Sn2Ca6O (No. 225), Mn at the Sn position, 1 in 8
functional: DFT (PBEsol)
remark: doubtful: the moment doesn't fit the electron count, so bands are partly filled on this k-mesh
total spin moment ms of the cell: 4.487 μB
maximum spin magnetic moment on a single atom: 4.382 μB

MgSc6SnN8 (P-42m), Si substituting for N (next to 1 Mg and 3 Sc), 1 in 16
functional: r2SCAN meta-GGA
total spin moment ms of the cell: 1 μB
maximum spin magnetic moment on a single atom: 0.303 μB

rhombohedral YOCl, F at the O position, 1 in 8
functional: r2SCAN+D3(BJ)-ATM
total spin moment ms of the cell: 1 μB
maximum spin magnetic moment on a single atom: 0.040 μB

RhFe5 (No. 164), neutral Rh vacancy, 36-atom cell
functional: MS0
remark: doubtful
total spin moment ms of the cell: 83.27 μB

chalcopyrite CdSiAs2 (I-42d), Zr substituting for Cd, 1 in 8
functional: r2SCAN+D3(BJ)-ATM
total spin moment ms of the cell: 2 μB
maximum spin magnetic moment on a single atom: 0.888 μB

Cs2BiCl5 (I4mm), neutral Bi vacancy, 32-atom cell
functional: r2SCAN meta-GGA
total spin moment ms of the cell: 0.999 μB
maximum spin magnetic moment on a single atom: 0.275 μB

HfCrCN (No. 8), neutral Cr vacancy, 32-atom cell
functional: DFT (PBEsol)
remark: doubtful: the moment doesn't fit the electron count, so bands are partly filled on this k-mesh
total spin moment ms of the cell: 2.798 μB
maximum spin magnetic moment on a single atom: 1.822 μB

inverse spinel Ga2CuO4 (No. 74), Al at the Ga position (4-fold site), 1 in 8
functional: r2SCAN meta-GGA
total spin moment ms of the cell: 4 μB
maximum spin magnetic moment on a single atom: 0.699 μB